Computed values

Within rev-vdW-DF2 on r2SCAN+rVV10 geometries, one H2O molecule in a-Si:H with 10 at.% H (H12Si108 model) (at one cell's bottleneck, in a ring of 8 Si atoms, centred 1.77 Å from the nearest atom of the undisturbed glass, closest contact O to Si 1.91 Å) (remark: not checked against measurements; a learned potential made the glass; bonds of the glass change; for the intact gas, which may also react with the glass; a lower path may be missing) is found to have a barrier to permeation (highest point of the easiest path through the glass, relative to the free gas) of 2.50 eV and a barrier to diffusion (highest point of the easiest path through the glass, relative to the lowest site) of 3.07 eV.

Within transition-state theory on optB88-vdW//r2SCAN+rVV10, tetrakis(dimethylamido)hafnium adsorbed on a full inhibitor layer of acetic acid (bound by AcOH + OH* → C2H3O2* + H2O; 0.7 per nm²) on methylated amorphous SiO2 (a model of SiOCH), with 2.8 Si-CH3 and 1.4 OH per nm² (1.45 nm² cell, gas at 10 Pa) (remark: not checked against measurements; one patch of a glass that a learned potential made; the slab may have a lower form; with estimated vibrations) is found to have a log10 of the equilibrium fractional coverage by the intact molecule, ignoring reactions (250 °C) of -5.6.